trigonal Ga2AlN3 (P3m1) (33% unlike-species pairs, P3m1 ordering) was studied in PET-MAD-S 1.6 (machine-learned potential), where its energy relative to the P63mc order equals 0.118 meV/atom.
ZrSiC2 (P3m1) (P3m1 order with 38% unlike pairs) was studied in r2SCAN (remark: doubtful: it includes the strain energy of another functional's geometry), where its energy relative to the P63mc order equals -43.68 meV/atom.